DFT results

[DD-RSH-CAM] 3C-SiC (space group F-43m), oxygen interstitial: nearest-neighbor O-C distance (charge state 0) = 1.40 Å